{"formula": "elemental silicon", "case": "substitutional Au atom neighboring a substitutional S atom, charge 0, spin 1/2, about Cs symmetry, nucleus: Au with 3 Si at 2.35 to 2.38 Å and 1 S at 2.77 Å, part of the defect and with the most spin", "xc": "HSE06", "remark": "transition-metal guests' couplings missed their lab check; the orbital term is left out, and may be large", "isotropic HFCC of gold-197 [MHz]": -45.0, "b(¹⁹⁷Au) (A_∥ = A_iso + 2b) [MHz]": 20.7}